Calculated properties

CaZnSn4 in Immm was studied in PET-OMat-S (machine-learned potential), where its minimum optical phonon frequency ω_min at the Γ point (imaginary modes negative) equals 26.31 cm-1. Within hybrid DFT (HSE06), Ta2V3W in R-3m is found to have a minimum optical phonon frequency ω_min at the Γ point (imaginary modes negative) of 142.8 cm-1. Within PET-OMat-S+D3(BJ) (machine-learned potential), AuGaBrI3 in P1 is found to have a minimum optical phonon frequency ω_min at the Γ point (imaginary modes negative) of 30.02 cm-1. Within MACE-MPA-0 (machine-learned potential), ZnFeCr3AlSe8 in R3m (remark: not the ground state) is found to have a minimum optical phonon frequency ω_min at the Γ point (imaginary modes negative) of 79.75 cm-1. Within DFT (PBEsol), MgTi2C in R-3m is found to have a minimum optical phonon frequency ω_min at the Γ point (imaginary modes negative) of 118.8 cm-1. Within PET-MAD-S 1.6 (machine-learned potential), AgCuZnSiTe4 in I-4 is found to have a minimum optical phonon frequency ω_min at the Γ point (imaginary modes negative) of 46.95 cm-1. Co4Al3Si in P4/mmm was studied in DFT (LDA), where its minimum optical phonon frequency ω_min at the Γ point (imaginary modes negative) equals 129.6 cm-1. Nb3TeCl7 in P3m1 was studied in SevenNet-l3i5+D3(BJ) (machine-learned potential), where its minimum optical phonon frequency ω_min at the Γ point (imaginary modes negative) equals 77.95 cm-1. Within SOGGA, PdNiSn4 in P4/mmm is found to have a minimum optical phonon frequency ω_min at the Γ point (imaginary modes negative) of 75.33 cm-1. Within PET-MAD-S 1.6 (machine-learned potential), Ca2Ir2Al7Cd in P2/m is found to have a minimum optical phonon frequency ω_min at the Γ point (imaginary modes negative) of 60.04 cm-1. Within DFT (r2SCAN), Pd6AuCu2Sn3 in Pmmm (under biaxial strain of -2.25% in the (010) plane) is found to have a minimum optical phonon frequency ω_min at the Γ point (imaginary modes negative) of 53.51 cm-1. Mg3SeTe2 in P-3m1 was studied in DFT (r2SCAN), where its minimum optical phonon frequency ω_min at the Γ point (imaginary modes negative) equals 64.73 cm-1. La2Co3Ga in R-3m was studied in MACE-MPA-0 (machine-learned potential), where its minimum optical phonon frequency ω_min at the Γ point (imaginary modes negative) equals 19.14 cm-1. Within rVV10, C7H11NO4 in P21 (at 2 GPa) is found to have a minimum optical phonon frequency ω_min at the Γ point (imaginary modes negative) of 41.21 cm-1. Within MACE-MPA-0 (machine-learned potential), Co7Ag in Fmm2 is found to have a minimum optical phonon frequency ω_min at the Γ point (imaginary modes negative) of 87.42 cm-1. HfPdPtAl in F-43m was studied in HISS, where its minimum optical phonon frequency ω_min at the Γ point (imaginary modes negative) equals 48.16 cm-1. YPtAu4 in F-43m was studied in hybrid DFT (HSE06), where its minimum optical phonon frequency ω_min at the Γ point (imaginary modes negative) equals 17.12 cm-1. FePdSb in P4/nmm was studied in PET-OMat-S (machine-learned potential), where its minimum optical phonon frequency ω_min at the Γ point (imaginary modes negative) equals 64.29 cm-1. Within DFT (r2SCAN), Mn5Pb2Al in I4/mmm (remark: doubtful) is found to have a minimum optical phonon frequency ω_min at the Γ point (imaginary modes negative) of -83.43 cm-1. ordered YAs0.125P0.375Sb0.5 in I4/mmm was studied in PET-OMat-S (machine-learned potential), where its minimum optical phonon frequency ω_min at the Γ point (imaginary modes negative) equals 62.10 cm-1. Within N12, Cd6SSe2Te3 in Pmm2 is found to have a minimum optical phonon frequency ω_min at the Γ point (imaginary modes negative) of 20.42 cm-1. Within MACE-MPA-0 (machine-learned potential), Mg4Nb2O9 in P321 (P321 site ordering, fraction of unlike pairs = 50%) is found to have a minimum optical phonon frequency ω_min at the Γ point (imaginary modes negative) of 27.33 cm-1. β-InSe in P63/mmc (-1% biaxial strain in the (0001) plane) was studied in r2SCAN+D3(BJ), where its minimum optical phonon frequency ω_min at the Γ point (imaginary modes negative) equals 17.17 cm-1. Within rVV10, CO2 in Pnma (under 3 GPa pressure) is found to have a minimum optical phonon frequency ω_min at the Γ point (imaginary modes negative) of 60.93 cm-1. HfZrVN2 in Cm was studied in MACE-MPA-0 (machine-learned potential), where its minimum optical phonon frequency ω_min at the Γ point (imaginary modes negative) equals 107.0 cm-1. CsRbPdC2 in P3m1 was studied in DFT (PBEsol), where its minimum optical phonon frequency ω_min at the Γ point (imaginary modes negative) equals 31.44 cm-1. In2Ga3N2Sb3 in R3m was studied in PET-MAD-S 1.6 (machine-learned potential), where its minimum optical phonon frequency ω_min at the Γ point (imaginary modes negative) equals 25.34 cm-1. Nb4Si2BC in P312 was studied in MACE-MPA-0 (machine-learned potential), where its minimum optical phonon frequency ω_min at the Γ point (imaginary modes negative) equals 95.90 cm-1. Within MACE-MPA-0 (machine-learned potential), Sr5BiPO2 in Cm is found to have a minimum optical phonon frequency ω_min at the Γ point (imaginary modes negative) of 51.95 cm-1. Within PET-OMat-S (machine-learned potential), La2Ta2C3 in C2/m is found to have a minimum optical phonon frequency ω_min at the Γ point (imaginary modes negative) of 98.56 cm-1. Cs4Au2BiP in Amm2 was studied in PET-OMat-S (machine-learned potential), where its minimum optical phonon frequency ω_min at the Γ point (imaginary modes negative) equals 20.85 cm-1. Co2CuAl in P4/mmm was studied in PET-OMat-S (machine-learned potential), where its minimum optical phonon frequency ω_min at the Γ point (imaginary modes negative) equals 145.7 cm-1.